Nb3In in Pm-3n, Pb_In, 1 in every 8 substituted; DFT-PBEsol; density of states N(E) averaged over approximately EF ± 0.4 eV 1.292 states/eV per atom
Zr2AgS4 in Fd-3m, Cl_S, 1 in every 32 substituted; DFT-r2SCAN; density of states N(E) averaged over approximately EF ± 0.4 eV 0.407 states/eV per atom
L12 TiIr3, Pt_Ti, 1 in every 8 substituted; DFT-HSE06; density of states N(E) averaged over approximately EF ± 0.4 eV 0.522 states/eV per atom
Rh4GaAl3 in P4/mmm; DFT-PBEsol; density of states N(E) averaged over approximately EF ± 0.4 eV 0.353 states/eV per atom
Fe14CoSi in Cmmm, neutral V_Fe (site 1 of 6), supercell of 32 atoms; DFT-r2SCAN; density of states N(E) averaged over approximately EF ± 0.4 eV 0.560 states/eV per atom; spin polarization near the Fermi level -40.36 %; M_tot per cell 74.37 Bohr magnetons; largest local magnetic moment (spin contribution) 2.953 Bohr magnetons
Co7P4 in P-6m2; TM; density of states N(E) averaged over approximately EF ± 0.4 eV 0.807 states/eV per atom; spin polarization near the Fermi level -27.52 %; largest local magnetic moment (spin contribution) 1.179 Bohr magnetons
ScAuGa in P6_3/mmc, neutral V_Ga, supercell of 36 atoms; DFT-PBEsol; density of states N(E) averaged over approximately EF ± 0.4 eV 0.607 states/eV per atom
CrGaAl2 in I4/mmm, Ti substituting for Cr, 1 in 8; DFT-r2SCAN; density of states N(E) averaged over approximately EF ± 0.4 eV 0.302 states/eV per atom; spin polarization near the Fermi level -11.98 %; largest local magnetic moment (spin contribution) 2.792 Bohr magnetons
YIn2Sc3Pd6 in Immm; optPBE-vdW; density of states N(E) averaged over approximately EF ± 0.4 eV 0.596 states/eV per atom
V2Mo2Ge3Si5 in Amm2, W_V (next to 3 Ge and 7 Si), 1 in every 6 substituted; DFT-r2SCAN; density of states N(E) averaged over approximately EF ± 0.4 eV 0.318 states/eV per atom
Sc5HfN6 in C2/m; r2SCAN+SOC; density of states N(E) averaged over approximately EF ± 0.4 eV 0.122 states/eV per atom
HfRu3C in Pm-3m; DFT-r2SCAN; density of states N(E) averaged over approximately EF ± 0.4 eV 0.298 states/eV per atom